At the TASK level, an O vacancy with added N near the interface of monoclinic HfO2(001) on amorphous SiO2 (0.8 Å into the monoclinic HfO2 from interface 2) (remark: one site in one model; the passivant doesn't stay bonded at the defect; the same calculation in HSE06 missed its lab check) shows a transition level above valence band of monoclinic HfO2 (+4/+3) of 0.22 eV.